{"formula": "Sr2Ru4Si2AsP", "sg": "Amm2", "case": "-1% uniaxial strain along [010]", "xc": "mBEEF", "volume per atom [Å3/atom]": 18}
{"formula": "cubic ZnLa", "sg": "Pm-3m", "xc": "AM05", "calculated band-gap energy [eV]": 0.0, "expt.": "band gap = 0 eV (B2, a metal, no gap)"}
{"formula": "hexagonal SiSn", "sg": "P6₃mc", "xc": "hybrid DFT (HSE06)", "calculated band-gap energy [eV]": 0.9}
{"formula": "orthorhombic PtCuPd₄Fe₂", "sg": "Cmmm", "xc": "optB86b-vdW", "net spin moment [μB per atom]": 0.9}
{"formula": "orthorhombic SnGe₃", "sg": "Imm2", "xc": "DFT (PBEsol)", "maximum zone-centre vibrational frequency of the computational cell [cm-1]": 259.3}
{"formula": "tetragonal ZnHg₂SeTe₂", "sg": "I-4m2", "xc": "DFT (PBEsol)", "remark": "without LO-TO splitting", "ω_max(Γ) [cm-1]": 179}
{"formula": "rhombohedral PtTa₃Hf₂", "sg": "R-3m", "xc": "hybrid DFT (HSE06)", "volume per atom [Å3/atom]": 19}
{"formula": "SrNiBr6", "sg": "R-3m", "xc": "DFT (PBEsol)", "volume per atom [Å3/atom]": 28}
{"formula": "trigonal barium disilicide", "case": "2 GPa", "xc": "r2SCAN+D3(BJ)", "remark": "doubtful", "average band velocity magnitude at EF [10⁵ m/s]": 5.931}
{"formula": "tetragonal Rh₃Ir₅", "sg": "P4/mmm", "xc": "DFT (PBEsol)", "remark": "without LO-TO splitting", "ω_max(Γ) [cm-1]": 221}
{"formula": "tetragonal IrBaGe", "sg": "P4/nmm", "case": "biaxially strained by +3% in the (001) plane, cell otherwise fixed", "xc": "hybrid DFT (HSE06)", "lowest zone-center optical phonon frequency (negative if imaginary) [cm-1]": 63.09}
{"formula": "trigonal Zn₂MgSSe₂", "sg": "P3m1", "xc": "hybrid DFT (HSE06)", "calculated band-gap energy [eV]": 0.8}
{"formula": "cubic NbLaSr₂O₆", "sg": "Fm-3m", "xc": "hybrid DFT (HSE06)", "calculated band-gap energy [eV]": 4.6}
{"formula": "trigonal ZnMgS₂", "sg": "P3m1", "case": "under biaxial strain of +1.2% in the (0001) plane", "xc": "hybrid DFT (HSE06)", "calculated smallest valence-to-conduction band gap at the same k-point [eV]": 3.593}
{"formula": "tetragonal AgCu₃Cl₄", "sg": "I-42m", "case": "under biaxial strain of +0.8% in the (001) plane", "xc": "DFT (LDA)", "remark": "without LO-TO splitting", "ω_max(Γ) [cm-1]": 265}
{"formula": "orthorhombic Ba₄SeTe₃", "sg": "Cmmm", "case": "under biaxial strain of -0.8% in the (001) plane", "xc": "DFT (r2SCAN)", "static εr": 12}
{"formula": "tetragonal SnLaMg", "sg": "I4/mmm", "xc": "hybrid DFT (HSE06)", "formation energy per atom [eV atom⁻¹]": -0.7}
{"formula": "monoclinic GaAlIn₂S₄", "sg": "C2", "xc": "DFT (r2SCAN)", "hole eff. mass (directional harmonic avg.) [m0]": 0.647, "VRH shear modulus G [GPa]": 10.41, "isotropic Young's modulus in the Voigt–Reuss–Hill (VRH) scheme [GPa]": 26.96, "maximum zone-centre vibrational frequency of the computational cell [cm-1]": 466.0, "ΔE_mix vs. P-1 InAlS₂ and P-1 InGaS₂ [meV/atom]": 1.645, "Hill-averaged Poisson ratio": 0.295}
{"formula": "rhombohedral yttrium(III) selenide (Y₂Se₃)", "sg": "R-3m", "xc": "DFT (LDA)", "calculated band-gap energy [eV]": 1.4}
{"formula": "trigonal Pb₇MgSSe₇", "sg": "P3m1", "xc": "hybrid DFT (HSE06)", "remark": "doubtful: the cells may differ in a second way, such as a distortion that only some of them made, so their differences needn't come from the stated change", "calculated smallest valence-to-conduction band gap at the same k-point [eV]": 1.767}
{"formula": "orthorhombic ZnBeTe₂", "sg": "Pmc2₁", "xc": "DFT (PBEsol)", "remark": "without LO-TO splitting", "ω_max(Γ) [cm-1]": 476}
{"formula": "rhombohedral Tl₃PS₃", "sg": "R3m", "xc": "DFT (PBEsol)", "electron effective mass m* [m0]": 0.39}
{"formula": "cubic AgSr", "sg": "Pm-3m", "case": "same cell size and shape as SrMg", "xc": "DFT (PBEsol)", "electron-phonon resistivity at 300 K [μΩ·cm]": 44}
{"formula": "In4PAsSb2", "sg": "Pmm2", "case": "+1% biaxial strain in the (001) plane", "xc": "DFT (r2SCAN)", "total energy per atom referenced to zero strain [meV/atom]": 1.344, "mean in-plane stress (negative in compression) [GPa]": 0.693}